{"compound": "In-Ga-Zn oxide (amorphous, 3:2:1 metal atomic ratio)", "system": "In atom (bonded to 6 O at 2.09 to 2.30 Å), quenched, defect-free, sample ID 4", "method": "HSE06 on r2SCAN geometries", "remark": "such values missed their lab check, which had only other elements; a learned potential made the glass", "¹¹⁵In quadrupolar coupling constant C_Q [MHz]": -173}
{"compound": "indium gallium oxide (amorphous, 3 In per 1 Ga)", "system": "In atom (bonded to 5 O; 3.84 Å from the defect) at interstitial H (charge -1; as a hydroxyl; nearest metals In at 2.4 Å, Ga at 2.6 Å, In at 2.6 Å, In at 2.7 Å and In at 2.8 Å)", "method": "LAK on r2SCAN geometries", "remark": "such values missed their lab check, which had only other elements; a learned potential made the glass; it may ionize in a larger cell; metals trap two of the electrons, and in HSE06 such forms are almost never as stable as charge +1", "¹¹⁵In quadrupolar coupling constant C_Q [MHz]": 203}
{"compound": "indium zinc oxide (amorphous, 5 In per 1 Zn)", "system": "In atom (bonded to 6 O at 2.11 to 2.38 Å), quenched, defect-free, sample ID 5", "method": "DFT-r2SCAN", "remark": "such values missed their lab check, which had only other elements; a learned potential made the glass", "¹¹⁵In quadrupolar coupling constant C_Q [MHz]": 159, "asymmetry parameter of the nuclear quadrupole interaction": 0.28}
{"compound": "In-Ga-Zn oxide (amorphous, 10:1:1 metal atomic ratio)", "system": "In atom (neighbours O at 2.10, 2.11, 2.23 and 2.51 Å; H at 1.79 Å; nearest metal In at 3.30 Å; 1.79 Å from the defect) at interstitial H (charge -1; as H on metal; nearest metals In at 1.8 Å, Ga at 2.3 Å, In at 2.9 Å, In at 2.9 Å and In at 3.7 Å)", "method": "DFT-r2SCAN", "remark": "such values missed their lab check, which had only other elements; a learned potential made the glass; usually not the lowest form at this charge", "¹¹⁵In quadrupolar coupling constant C_Q [MHz]": -345, "asymmetry parameter of the nuclear quadrupole interaction": 0.71}
{"compound": "indium zinc oxide (amorphous, 2 In per 1 Zn)", "system": "In atom (with a share of the trapped electrons; neighbours O at 2.20, 2.23, 2.25 and 2.28 Å; nearest metal Zn at 2.56 Å; 2.7 Å from the defect) at interstitial H (charge -1; as a hydroxyl; nearest metals Zn at 2.5 Å, Zn at 2.7 Å, In at 2.7 Å, In at 3.0 Å and In at 3.0 Å)", "method": "DFT-r2SCAN", "remark": "such values missed their lab check, which had only other elements; a learned potential made the glass; the structure isn't a minimum in HSE06; it may ionize in a larger cell; metals trap two of the electrons, and in HSE06 such forms are almost never as stable as charge +1; includes a lasting rearrangement of the glass", "¹¹⁵In quadrupolar coupling constant C_Q [MHz]": -315, "asymmetry parameter of the nuclear quadrupole interaction": 0.33}
{"compound": "amorphous In-Ga-Zn oxide (In:Ga:Zn = 2:1:1)", "system": "In atom (bonded to 6 O at 2.16 to 2.36 Å), defect-free, quenched sample 8", "method": "DFT-r2SCAN", "remark": "such values missed their lab check, which had only other elements; a learned potential made the glass", "¹¹⁵In quadrupolar coupling constant C_Q [MHz]": -168, "asymmetry parameter of the nuclear quadrupole interaction": 0.58}
{"compound": "amorphous In-Ga-Zn oxide (In:Ga:Zn = 1:1:2)", "system": "In atom (bonded to 6 O; 3.91 Å from the defect) at interstitial H (charge -1; as H on metal; nearest metals Zn at 1.6 Å, In at 1.9 Å, Ga at 2.5 Å, Ga at 3.0 Å and Ga at 3.4 Å)", "method": "HSE06 on r2SCAN geometries", "remark": "such values missed their lab check, which had only other elements; a learned potential made the glass; usually not the lowest form at this charge; includes a lasting rearrangement of the glass", "¹¹⁵In quadrupolar coupling constant C_Q [MHz]": 136}
{"compound": "amorphous In-Ga-Zn oxide (In:Ga:Zn = 2:1:2)", "system": "In atom (bonded to 5 O; 2.83 Å from the defect) at interstitial H (charge +1; as a hydroxyl; nearest metals Zn at 2.5 Å, Zn at 2.6 Å, In at 2.8 Å, In at 2.8 Å and In at 3.2 Å)", "method": "DFT-r2SCAN", "remark": "such values missed their lab check, which had only other elements; a learned potential made the glass; includes a lasting rearrangement of the glass", "¹¹⁵In quadrupolar coupling constant C_Q [MHz]": -216, "asymmetry parameter of the nuclear quadrupole interaction": 0.62}
{"compound": "indium gallium oxide (amorphous, 1 In per 1 Ga)", "system": "In atom (bonded to 5 O; 3.71 Å from the defect) at interstitial H (charge -1; as a hydroxyl; nearest metals Ga at 2.4 Å, In at 2.7 Å, In at 2.8 Å, Ga at 3.0 Å and Ga at 3.1 Å)", "method": "HSE06 on r2SCAN geometries", "remark": "such values missed their lab check, which had only other elements; a learned potential made the glass; it may ionize in a larger cell; metals trap two of the electrons, and in HSE06 such forms are almost never as stable as charge +1", "¹¹⁵In quadrupolar coupling constant C_Q [MHz]": 267}
{"compound": "amorphous In-Ga-Zn oxide (In:Ga:Zn = 3:1:1)", "system": "In atom (neighbours O at 2.12, 2.17, 2.17, 2.20 and 2.36 Å; H at 1.93 Å; nearest metal In at 3.16 Å; 1.93 Å from the defect) at an O vacancy holding two H (charge +2; as one H on metal and a hydroxyl; the missing O was bonded to 3 In and 1 Zn; nearest metals In at 2.1 Å, In at 2.2 Å, Zn at 2.7 Å, In at 2.7 Å and Zn at 2.9 Å)", "method": "DFT-r2SCAN", "remark": "such values missed their lab check, which had only other elements; a learned potential made the glass", "¹¹⁵In quadrupolar coupling constant C_Q [MHz]": -82, "asymmetry parameter of the nuclear quadrupole interaction": 0.54}
{"compound": "amorphous InGaZnO4 of low density (5.53 g/cm³)", "system": "In atom (bonded to 5 O and 1 H; to 6 O without the defect; 1.89 Å from the defect) at an O vacancy holding one H (charge -1; as H on metal; the missing O was bonded to 3 In and 1 Zn; nearest metals Zn at 2.1 Å, In at 2.3 Å, In at 2.5 Å, In at 2.5 Å and In at 2.8 Å)", "method": "HSE06 on r2SCAN geometries", "remark": "such values missed their lab check, which had only other elements; a learned potential made the glass; it may ionize in a larger cell; metals trap two of the electrons, and in HSE06 such forms are almost never as stable as charge +1; the sign means little, as η is near 1", "¹¹⁵In quadrupolar coupling constant C_Q [MHz]": -111}
{"compound": "In-Ga-Zn oxide (amorphous, 2:3:1 metal atomic ratio)", "system": "In atom (bonded to 5 O; 3.11 Å from the defect) at interstitial H (charge +1; as a hydroxyl; nearest metals Ga at 2.3 Å, Ga at 2.6 Å, In at 2.6 Å, In at 3.0 Å and Ga at 3.0 Å)", "method": "HSE06 on r2SCAN geometries", "remark": "such values missed their lab check, which had only other elements; a learned potential made the glass", "¹¹⁵In quadrupolar coupling constant C_Q [MHz]": 176}
{"compound": "amorphous In-Zn oxide (In:Zn = 1:2)", "system": "In atom (bonded to 5 O; 3.37 Å from the defect) at interstitial H (charge +1; as a hydroxyl; nearest metals Zn at 2.5 Å, Zn at 2.5 Å, Zn at 2.7 Å, Zn at 2.7 Å and In at 2.8 Å)", "method": "HSE06 on r2SCAN geometries", "remark": "such values missed their lab check, which had only other elements; a learned potential made the glass", "¹¹⁵In quadrupolar coupling constant C_Q [MHz]": 254}
{"compound": "amorphous In-Ga-Zn oxide (In:Ga:Zn = 5:1:6)", "system": "In atom (bonded to 4 O and 1 H; to 5 O without the defect; 2.09 Å from the defect) at an O vacancy holding one H (charge +1; as H on metal; the missing O was bonded to 2 In and 2 Zn; nearest metals Zn at 2.0 Å, In at 2.1 Å, In at 2.1 Å, Ga at 3.7 Å and Ga at 3.7 Å)", "method": "HSE06 on r2SCAN geometries", "remark": "such values missed their lab check, which had only other elements; a learned potential made the glass; includes a lasting rearrangement of the glass", "¹¹⁵In quadrupolar coupling constant C_Q [MHz]": -181}
{"compound": "indium gallium oxide (amorphous, 2 In per 1 Ga)", "system": "In atom (bonded to 5 O; 3.69 Å from the defect) at interstitial H (charge -1; as H on metal; nearest metals In at 1.8 Å, In at 1.8 Å, Ga at 3.0 Å, Ga at 3.1 Å and In at 3.3 Å)", "method": "DFT-r2SCAN", "remark": "such values missed their lab check, which had only other elements; a learned potential made the glass; usually not the lowest form at this charge", "¹¹⁵In quadrupolar coupling constant C_Q [MHz]": 173, "asymmetry parameter of the nuclear quadrupole interaction": 0.80}
{"compound": "indium zinc oxide (amorphous, 1 In per 1 Zn)", "system": "In atom (bonded to 4 O; 3.90 Å from the defect) at an O vacancy holding two H (charge 0; as two H on metals; the missing O was bonded to 3 In; nearest metals In at 1.9 Å, In at 2.3 Å, In at 2.4 Å, Zn at 3.2 Å and Zn at 3.3 Å)", "method": "HSE06 on r2SCAN geometries", "remark": "such values missed their lab check, which had only other elements; a learned potential made the glass; includes a lasting rearrangement of the glass", "¹¹⁵In quadrupolar coupling constant C_Q [MHz]": -329}